Crystal & Space group & System & Functional & Remark & Result \\
\hline
sapphire (Al$_2$O$_3$) & - & vacancy on the Al sublattice (V$_\text{Al}$), total magnetic moment 2 μB for q = -1 and 1 μB for q = -2, metastable configuration at q = -1 & DD-r²SCAN & - & ΔQ (-1/-2) 1.61 amu^½ Å; maximum atomic displacement between charge states -1 and -2 0.19 angstrom \\
Mo$_3$Al & Pm$\bar{3}$n & free-standing (100) slab, 0.43 nm thick,, 3 atomic planes, Al/Mo termination top and bottom, 300 K, I ∥ less conductive in-plane <100> axis, site-projected within atomic spheres & DFT-r2SCAN & magnetic here, unlike the bulk, perhaps spuriously; functionals differ widely on its moments & G$_{layer}$/G$_{total}$ (ballistic, layer 1 from the top, Al/Mo) 40.4 %; fraction of the ballistic conductance carried by layer 2 from the top (Mo) 15.2 %; G$_{layer}$/G$_{total}$ (ballistic, layer 3 from the top, Al/Mo) 44.4 % \\
a-TiO$_2$ with a surface OH coverage of 4.1 per nm² & - & reaction [C6H6N]* + Ti(NMe2)4 → NMe2* + [C6H6N]Ti(NMe2)3 (Ti(NMe2)4 = tetrakis(dimethylamido)titanium) at a full inhibitor layer of aniline (bound by aniline + OH* → C6H6N* + H2O; 2.7 per nm²), less one molecule per cell,, 1.46 nm² supercell, gas pressure 10 Pa & transition-state theory on r²SCAN+rVV10 & not checked against measurements; no saddle was found; one patch of a glass that a learned potential made; the products lie above the transition state; with estimated vibrations & log10 of the reactive uptake coefficient at 250 °C -1.0 \\
Sn-O hydrolysis step in acidic wet etching of SnO$_2$ (modeled by the Sn(OH)$_3$-OSn(OH)$_3$ cluster) with aqueous H$_3$O⁺ & - & hydrolysis in 1 M etchant with 2 extra explicit solvent waters & ωB97M-V/SMD//B3LYP-D4 & this method missed its lab check; the metal has fewer neighbors than in many solids, so may react far more easily than its film; the metal may hold too few waters; ωB97M-V's barriers on metals are below measured ones; forms with a further bridge, which can be much lower, were left out & gas-phase electronic energy term in the Gibbs free energy barrier ΔG‡ at 25 °C 80.4 kJ/mol; continuum solvation contribution to the Gibbs energy of activation at 25 °C -31.8 kJ/mol; ΔZPE‡ at 25 °C 2.2 kJ/mol; thermal enthalpy component of the free energy barrier at 25 °C -3.4 kJ/mol; −TΔS contribution to ΔG‡ at 25 °C 7.5 kJ/mol \\
electron-attachment-induced fragmentation of vapor-phase CrO$_2$I$_2$ into CrOI$_2$⁻ and neutral O & - & - & ωB97M-V//ωB97X-D3(BJ) & not checked against measurements; unsure, as CCSD(T) disagrees; the double hybrid and the other functionals disagree & thermodynamic threshold energy at 0 K 0.16 eV \\
pseudomorphic monolayer of Pd on Mo(110) & - & - & r²SCAN+rVV10 & the added element's arrangement is assumed & work function 4.49 eV \\
Si$_{0.5}$Ge$_{0.5}$(001)-(2×1) at the Si in-plane lattice parameter (ε = −2.0%), otherwise clean & - & reaction SiH2CH3* → SiH2* + CH3* (decomposition of an adsorbed fragment; the group's CH3 moves to a surface Si atom that is three or more bonds from its site, and its Si atom bonds to a surface Ge atom that is two bonds from its site) at the two atoms of one dimer (Si-SiH2CH3 and Si-H), 2.36 nm² supercell & rev-vdW-DF2//r²SCAN+rVV10 & not checked against measurements; one random arrangement of the alloy & reaction energy to the product at the most stable site found -0.30 eV \\
amorphous SiO$_2$ with a methylated surface, used as a model of SiOCH, having 2.8 Si-CH$_3$ and 1.4 OH per square nanometer & - & inhibitor layer of (tert-butyl)(dimethylamino)dimethylsilane (bound by SiMe2(tBu)(NMe2) + H* → SiC6H15* + C2H7N), surface cell area 1.45 nm² & optB88-vdW//r²SCAN+rVV10 & r2SCAN+rVV10 missed its lab check on layers' densities and losses; one more molecule would fit; one patch of a glass that a learned potential made; the slab may have a lower form & reaction energy per added molecule from 0 to 0.7 per nm² -1.21 eV; reaction energy per added molecule from 0.7 to 1.4 per nm² -0.49 eV \\
wurtzite GaN co-doped with Ca (8.33% of cation sites) and Hf (8.33% of cation sites) & - & (0001)-oriented film at 0% biaxial strain, single Ga$_{40}$Ca$_4$Hf$_4$N$_{48}$ special quasirandom structure, monodomain & DFT (LDA) & the same calculation in r2SCAN+rVV10 missed its lab check & d$_{33}$,eff of a clamped film along the film normal 3.90 pm/V \\
V_O–H complex near the a-HfO$_2$/a-In$_2$O$_3$ interface & - & in the amorphous HfO$_2$, 2.0 Å away from interface 1 & DFT-HSE06 & one site in one model & spin-only total magnetic moment of the supercell, charge state +1 0.00 Bohr magnetons; shortest bond length of the H atom, to In, charge state +1 1.872 angstrom; IAO charge of the H atom, charge state +1 -0.24 e \\
bare Ir(111) & - & In atom (in C2H6In; bonded to 2 C, and to 3 Ir of the surface) of the adsorbed product of the step InMe3 → InMe2* + Me*, coverage 0.98 per nm² & r²SCAN ΔSCF on r²SCAN+rVV10 geometries & not checked against measurements; the product may have lower forms & core-level In 3d5/2 binding-energy shift (relative to In bonded to 3 C in gaseous InMe3, after adding the adsorbate-free surface's work function) -1.53 eV; initial-state part of the In 3d5/2 shift (relative to In bonded to 3 C in gaseous InMe3, after adding the adsorbate-free surface's work function) 1.32 eV; final-state (screening) part of the In 3d5/2 shift (relative to In bonded to 3 C in gaseous InMe3, after adding the adsorbate-free surface's work function) -2.85 eV \\
Si$_3$N$_4$(0001) (β phase, OH: 6.0 nm⁻², NH: 6.0 nm⁻²) & - & C atom (in C8H25HfN4; bonded to 3 H and N; C-N 1.44 Å; one of 6 alike) of reacted Hf(NMe2)4 (turned into C8H25HfN4 (with H from the slab, on O)), θ = 0.67 nm⁻² & r²SCAN ΔSCF on r²SCAN+rVV10 geometries & not checked against measurements; the surface is metastable, as it has a lower form; other products may be lower & C 1s core-level shift with respect to C bound to 3 H and N in gas-phase Hf(NMe2)4 -0.28 eV; initial-state C 1s binding energy shift (vs. C bound to 3 H and N in gaseous TDMAH) 0.51 eV; final-state relaxation part of the C 1s chemical shift relative to C bonded to 3 H and one N in an isolated Hf(NMe2)4 molecule -0.79 eV \\